First-principles data

Compound, Space group, Case, Theory, Remark, Result
Fe7Sn7F34, "C2/m, No. 12", -, PBEsol0, not the ground state, mean atomic volume 14 Å^3/atom
Sc6WO12, "R-3, No. 148", "+2.4% (0001) biaxial strain, out-of-plane dimension fixed", DSH, -, computed minimum direct band gap 5.492 eV
CrSn4C5, P3m1, -, DFT-LDA, -, computed Eg 0.0 eV
TiMo3Se5Te3, "Cm, No. 8", ε_biax = +0.75% in the (100) plane, r2SCAN+D3(BJ), -, unit-cell parameter a 27.66 Å; lattice parameter b 3.361 Å; c 6.044 Å; ρ_calc 6.728 g/cc; average nearest-neighbor distance 2.584 Å; smallest first-neighbour distance of molybdenum 2.526 Å